Calculated properties

Formula	Space group	Case	Method	Remark	Result
orthorhombic Cr3GeC(001)	Cmcm	terminated by CrGe over Cr	DFT (r2SCAN)	-	work function 4.35 eV
α-quartz SiO2	P3221	Hf on Si's site next to interstitial K	DFT (r2SCAN)	the host may rearrange around Hf_Si–K_i(-1)	transition level above valence band (+1/-1) 5.48 eV
tetragonal ZnGa2S4	P-42m	S_{Ga}, in the growth that favours it most	r2SCAN with HSE06 band edges	-	formation energy with Fermi level at valence band top (charge +3) 0.82 eV; formation energy with Fermi level at valence band top (charge +2) 1.12 eV; formation energy with Fermi level at valence band top (charge +1) 1.70 eV; formation energy with Fermi level at valence band top (charge 0) 2.63 eV; formation energy with Fermi level at valence band top (charge -1) 4.15 eV; formation energy with Fermi level at valence band top (charge -2) 6.90 eV
trigonal BaZn3(BO3)2F2(0001)	P-3	terminated by F over Ba, from the bulk band edges	hybrid DFT (HSE06)	-	electron affinity 0.88 eV